crystal, system, method, remark, initial-state In 1s binding-energy shift (relative to its element's mean in the defect-free film) [eV], initial-state In 1s binding-energy shift (relative to the same atom without the defect) [eV]
amorphous InGaZnO₄ quenched at 270 K/ps, "In atom (bonded to 5 O; to 6 O without the defect; 2.59 Å from the defect) at an O vacancy holding one H (charge -1; as H on metal; the missing O was bonded to 1 In, 1 Ga and 2 Zn; nearest metals Zn at 1.7 Å, Zn at 1.8 Å, Ga at 1.8 Å, In at 2.6 Å and Zn at 3.3 Å)", r²SCAN, "not checked against measurements; a learned potential made the glass; it may ionize in a larger cell; metals trap two of the electrons, and in HSE06 such forms are almost never as stable as charge +1; without the cell's charged background, about 0.2 eV higher per unit of positive charge; with the core hole its sign may differ", -0.03, 0.03